First-principles data

r2SCAN+rVV10 on rescaled rev-vdW-DF2 geometries predicts that O/Ru(0001) (1.7 O atoms/nm², most stable site) (remark: the same calculation in rev-vdW-DF2 missed its lab check on pure metals) has a ΔE_O = E(O*) − E(*) − [E(H$_{2}$O, gas) − E(H$_{2}$, gas)] of -0.68 eV.
r2SCAN meta-GGA gives an In atom (bonded to 5 O; 3.00 Å from the defect) at interstitial H (charge -1; as H on metal; nearest metals Ga at 1.5 Å, Zn at 2.7 Å, Ga at 2.8 Å, Ga at 3.0 Å and In at 3.0 Å) in amorphous InGaZnO4 of low density (5.24 g/cm³) (remark: such values missed their lab check, which had only other elements; a learned potential made the glass; usually not the lowest form at this charge) a ¹¹⁵In NQCC (C_Q) of 370 MHz and a η$_{Q}$ of 0.74.
r2SCAN+rVV10 predicts that a surface Mo atom (bonded to 10 Mo, and to N of the adsorbate; level with the adsorbate-free surface's top heavy atom) beside intact adsorbed trisilylamine on clean Mo(110) surface (coverage 0.89 per nm²) (remark: partly dissociated, with a bond stretched by over 18%; at best metastable, as a reacted form is lower) has a length of the shortest molybdenum–molybdenum bond of 2.64 Å, a largest bonded Mo–Mo distance of 3.11 Å and an interatomic distance of the Mo-N bond (substrate to adsorbate) of 2.27 Å.
optB88-vdW//r2SCAN+rVV10 predicts that the reaction O-H* + TiI4 → O-TiI3* + HI on methylated amorphous SiO$_{2}$ with 2.8 Si-CH$_{3}$/nm² and 1.4 OH/nm² (model of SiOCH) (1.45 nm² cell) (remark: not checked against measurements; one patch of a glass that a learned potential made; the slab may have a lower form) has a reaction energy from the separated reactants to the adsorbed products of -0.91 eV, a ΔE, separated reactants → separated products of -0.62 eV and a product desorption energy of 0.28 eV.
HISS predicts that chromium on the zirconium site in monoclinic zirconia in P2$_{1}$/c, No. 14 (net spin 3 μB at charge -1 and 4 μB at charge -2) (remark: the host also self-traps holes; such values missed their lab check) has a vertical emission energy for radiative hole capture at charge state -2 of 2.61 eV.
B2GP-PLYP-D3(BJ)//ωB97X-D3(BJ) predicts that H atom loss from gaseous CHF$_{2}$CF$_{2}$CH$_{2}$F to form CHF$_{2}$CF$_{2}$CHF (parent molecule: 1,1,2,2,3-pentafluoropropane) (remark: not checked against measurements) has a D_0 of 4.22 eV.
BEEF-vdW on rescaled rev-vdW-DF2 geometries predicts that H in place of one Si atom in the top plane of the Si-terminated C54-TiSi2(111) surface (axes a < b < c, H sits at the side of the vacancy, whose formation is included) (remark: the same calculation in rev-vdW-DF2 missed its lab check on pure metals; the clean surface is partly reconstructed) has a substitution energy (H taken from gaseous ½ H2, Si returned to solid Si) of 0.19 eV and a solute segregation energy (zero at the corresponding site 4.4 Å deep, negative where this site is more stable) of -1.91 eV.
HSE06 hybrid DFT predicts that the platinum interstitial in c-indium oxide (in the lowest form on its migration path) (remark: depends on the cell's size; not checked against measurements) has a lowest principal value of the defect elastic dipole, q = +2, Fermi energy at the valence-band maximum (expansion positive) of 7.1 eV, a middle eigenvalue of the elastic dipole tensor, charge state +2, E$_{F}$ at the valence band maximum (positive for lattice expansion) of 13.0 eV and a maximum eigenvalue of the elastic dipole tensor P$_{ij}$ for q = +2 and E$_{F}$ = E$_{VBM}$ (positive = expansive) of 29.9 eV.
RPBE-D3//r2SCAN+rVV10 gives atomic Cl adsorbed on hydroxylated α-Al2O3(1-102), with 4.1 terminal OH and 4.1 bridging OH per nm² (coverage 0.82 per nm²) (remark: not checked against measurements) an adsorbate binding energy E$_{b}$ (more negative = stronger binding) of -1.31 eV and an adsorption energy per half Cl$_{2}$ molecule consumed, free Cl$_{2}$ as reference of -0.02 eV.
r2SCAN meta-GGA predicts that an unsupported Ø 1.16 nm nanowire with [100] axial orientation, made of cubic rhodium aluminide in Pm-3m, No. 221 (24 atoms per repeat, as Al12Rh12, 300 K, current along the wire) (remark: not checked against measurements) has a ballistic conductance G with a rigid -0.2 eV shift of the Fermi level of 10.5 G₀, a ballistic conductance G with a rigid -0.1 eV shift of the Fermi level of 11.6 G₀, a ballistic conductance G with a rigid +0.1 eV shift of the Fermi level of 8.91 G₀ and a ballistic conductance G with a rigid +0.2 eV shift of the Fermi level of 8.48 G₀.
r2SCAN meta-GGA predicts that Ir_i in amorphous Ta$_{4}$N$_{5}$ (relaxed from the largest voids, mean over sites) (remark: not checked against measurements; a learned potential made the glass; the glass settled further at some sites) has a formation energy in the Ir-rich limit (bulk Ir reference) of 0.85 eV.
B2GP-PLYP-D3(BJ)//ωB97X-D3(BJ) predicts that cleavage of the WBr3–Br bond in gas-phase WBr4 (remark: not checked against measurements) has a D_0 of 3.47 eV.